Computed values

Q: What does HSE06 give for La₃CuSnSe₇ [P6₃] (-2.4% biaxial strain in the (0001) plane)?
A: The computed E_g (direct) is 2.054 eV.

Task: estimate the HSE06 result for V2W3C2N3 [P-6m2].
Answer: V/N 10 Å³ per atom

Q: What does r²SCAN give for TiMnRhGe [F-43m] (+1.6% biaxial strain in the (001) plane, other dimensions held)?
A: The ΔE vs. the undeformed cell is 10.45 meV atom⁻¹ and the mean in-plane stress (negative in compression) is 7.682 GPa.

Task: estimate the AM05 result for ordered W₀.₅Mo₀.₅Pt [Pmm2] (remark: doubtful: it includes the strain energy of another functional's geometry).
Answer: ΔE_f -0.3 eV per atom